Computed values

r²SCAN with semicore states predicts that an O atom (bonded to 1 In, 1 Ga and 2 Zn at 1.94 to 2.25 Å) in melt-quenched amorphous InGaZnO$_4$ (quench rate 270 K/ps) (defect-free, melt-quenched sample 2) (remark: such values missed their lab check; a learned potential made the glass) has a ¹⁷O quadrupole coupling C_Q (eQV_zz/h) of 3.11 MHz.